First-principles data

| compound | symmetry | system | measured | functional | remark | result |
|---|---|---|---|---|---|---|
| Sr2CuO2I2 | I4/mmm | sheet, 3 layers | - | LDA | - | workfunction 6.27 eV |
| SnSi2Ge3 | P3m1 | - | - | WC | - | electronic density of states near the Fermi level (within about 0.4 eV) 0.075 states/eV per atom |
| ordered Zn0.5Hg0.5Te(11-20) surface | R3m | 6.8 Å thin film | - | GGA-PBE | - | average distance from each atom to its closest neighbor 2.686 angstrom; slab thickness between the outermost nuclei 5.080 angstrom; separation of the closest pair of atoms 2.624 angstrom |
| Sb2S3 | R-3m | isolated sheet, N = 3 layers | - | HSE06 | - | electron affinity (EA) 5.04 eV |
| Ge2Si4C | Cm | - | - | LDA | - | unit cell dimension a 12.13 angstrom; b 3.631 angstrom; length of lattice vector c 10.91 angstrom; interaxial angle β in the conventional cell 95.45 deg |
| Al2InP3 | P3m1 | - | - | PBE+D3(BJ) | doubtful: it includes the strain energy of another functional's geometry | E_f -0.42 eV/atom |
| WIrO5 | Amm2 | - | - | SevenNet-l3i5 (machine-learned potential) | - | wavenumber of the lowest-lying optical phonon at the Brillouin zone centre (negative if imaginary) 62.38 1/cm |
| LaSi2NbO8 | I-4m2 | - | - | r²SCAN | - | G_VRH 69.45 GPa; VRH-averaged elastic modulus E 185.6 GPa; C11 341.4 GPa; C12 51.25 GPa; C13 126.1 GPa; C33 449.3 GPa |
| Ag2ReTcO8 | I-4 | - | - | r²SCAN | - | mean atomic volume 13.7 Å³/atom |
| TiBr3 | R-3 | neutral Ti-on-Br antisite, 32-atom cell | - | vdW-DF-C09 | doubtful: the average over energy may be far from the value at the Fermi level itself, and can even change the other way | electronic density of states near the Fermi level (within about 0.4 eV) 0.637 states/eV per atom |
| ordered W0.2Mo0.8 | Fmmm | - | - | EAM (force field) | - | mean atomic volume 15.7 Å³/atom |
| 6H-SiC | P6_3mc | Sb on the Si site (site 2 of 3), site fraction 1/24 | - | GGA-PBE | doubtful | substitutional energy 4.46 eV |
| rock-salt SnSb | - | Si on the Sb site, site fraction 1/16 | - | revPBE | - | electronic density of states near the Fermi level (within about 0.4 eV) 0.453 states/eV per atom |
| GeBiSbTe4 | Pm | - | - | r²SCAN+rVV10 | doubtful: the gap is so narrow that the bands may be inverted | electron effective mass m* 0.20 mₑ |
| γ-AlH3(010) surface | - | 11.1 Å thin film | - | GGA-PBE | - | ionization potential (IP) 6.25 eV |
| LiCsS | P6_3/mmc | - | - | HSE06@PBE | - | theoretical minimum direct band gap 3.253 eV |
| ordered TiGe0.5Si1.5 | C2 | - | - | BLYP | - | electronic density of states near the Fermi level (within about 0.4 eV) 0.354 states/eV per atom |
| full-Heusler GaMnCo2(110) surface | - | 6.0 Å thin film | - | GGA-PBEsol | - | specific surface energy 2.45 J m⁻² |
| ZnMg2O3 | I4/mmm | ε_biaxial = +0.75%, strain plane (001) | - | HSE06@PBE | - | theoretical largest energy gap near the Fermi level 4.321 eV; theoretical gap between the highest occupied and lowest unoccupied levels 4.321 eV |
| NaCl-type CdS | - | In on the Cd site, site fraction 1/16 | - | GGA-PBEsol | - | substitutional energy -0.25 eV |
| VTiO4 | Pc | - | - | GGA-PBEsol | without LO-TO splitting | top zone-centre optical mode 744 1/cm |
| MgSiO3(100) surface | C2/m | 5.2 Å thin film | bulk MgSiO3 (enstatite, Pbca): band gap 8.8 eV (300 K, normal-incidence specular reflectance) | LDA | - | theoretical band gap 2.75 eV |
| HfSi5N8 | I-4 | neutral vacancy on the Si sublattice (site 1 of 2), 28-atom supercell, referenced to the pure elements | - | revTPSS | doubtful: it includes the strain energy of another functional's geometry | defect formation enthalpy ΔHf 7.81 eV |
| ordered GaSe0.5S0.5 | P6_3mc | isolated sheet, 1 monolayer | - | HSE06@PBE | doubtful | electron affinity (EA) 3.26 eV |